- B6TeO12 (P6): DFT-HSE06 calculated smallest valence-to-conduction band separation at the same k-point 5.77 eV, calculated E_gap with SO coupling 5.70 eV, mass density 4.07 g/cc, formation energy with respect to competing phases 111 meV per atom
- GaGe2SbTe6 (P312): DFT-HSE06 calculated smallest valence-to-conduction band separation at the same k-point 1.03 eV
- ZnI2Cl (C2): r2SCANh calculated smallest valence-to-conduction band separation at the same k-point 2.94 eV, calculated E_gap with SO coupling 2.58 eV, mass density 3.87 g/cc, formation energy with respect to competing phases 11 meV per atom
- La4B6O15 (C2/c): DFT-HSE06 calculated smallest valence-to-conduction band separation at the same k-point 6.72 eV, calculated E_gap with SO coupling 6.53 eV
- lithium tungsten nickel arsenide (Li6WNiAs4) (I222): DFT-HSE06 calculated smallest valence-to-conduction band separation at the same k-point 1.14 eV
- TlAlO3 (P63/mmc): DFT-HSE06 calculated smallest valence-to-conduction band separation at the same k-point 2.74 eV
- lead tantalum oxide (PbTa2O6) (Pm): DFT-HSE06 calculated smallest valence-to-conduction band separation at the same k-point 4.35 eV
- Si3H4 (P21), non-spin-polarized: DFT-r2SCAN calculated smallest valence-to-conduction band separation at the same k-point 2.00 eV
- copper titanium tantalum oxide (Cu3Ti2Ta2O12) (Pn-3): r2SCANh calculated smallest valence-to-conduction band separation at the same k-point 2.79 eV, mass density 6.85 g/cc, formation energy with respect to competing phases 5 meV per atom
- tetragonal LiLuF4: DFT-HSE06 calculated smallest valence-to-conduction band separation at the same k-point 10.13 eV [lab value: band gap = 11.0 eV (scheelite)]
- Co2Ga2GeO8 (C2/m), non-spin-polarized: r2SCAN+U calculated smallest valence-to-conduction band separation at the same k-point 1.76 eV
- NaAl3(N3)N3 (Pmn21): DFT-HSE06 calculated smallest valence-to-conduction band separation at the same k-point 4.27 eV
- NaGeSi2As3 (P63): DFT-HSE06 calculated smallest valence-to-conduction band separation at the same k-point 0.77 eV, calculated E_gap with SO coupling 0.49 eV
- Li2Ba2(SO4)3 (P213): DFT-HSE06 calculated smallest valence-to-conduction band separation at the same k-point 7.59 eV, calculated E_gap with SO coupling 7.59 eV, mass density 3.84 g/cc, formation energy with respect to competing phases 94 meV per atom
- barium indium telluride (BaIn2Te2) (R-3m): DFT-HSE06 calculated smallest valence-to-conduction band separation at the same k-point 1.42 eV, calculated E_gap with SO coupling 0.91 eV
- MgZrN2 (R-3m): DFT-HSE06 calculated smallest valence-to-conduction band separation at the same k-point 3.21 eV, mass density 5.24 g/cc, formation energy with respect to competing phases 10 meV per atom